Computed values

DFT (PBE) predicts that Hf3CrC2N2 in P4mm has a volume per atom of 12 Å³ per atom.

PET-MAD-S 1.6 (machine-learned potential) gives VTiGeSi3 in C2 (ε_[001] = +0.8%, uniaxial) a volume per atom of 14 Å³ per atom.